r2SCAN+rVV10 gives an inhibitor layer of (dimethylamino)trimethylsilane (bound by SiMe3(NMe2) → SiC5H14N* + ½ H2) on bare Cu(100) (1.01 nm² cell) (remark: this method missed its lab check on layers' densities and losses; its electronic state is in doubt; the full layer is unfavourable at 200 °C and 100 Pa) a reaction energy per added molecule from 2 to 3 per nm² of 1.09 eV.
HSE06-D3(BJ)//r2SCAN+rVV10 predicts that an inhibitor layer of imidazole (bound by imidazole → imidazole*) on amorphous Al$_{2}$O$_{3}$ with 7.2 OH/nm² (1.11 nm² surface unit cell) (remark: r2SCAN+rVV10 missed its lab check on layers' densities and losses; one more molecule would fit; one patch of a glass that a learned potential made; the slab has a lower form) has a reaction energy per added molecule from 0.9 to 1.8 per nm² of -1.07 eV and a reaction energy per added molecule from 1.8 to 2.7 per nm² of -0.62 eV.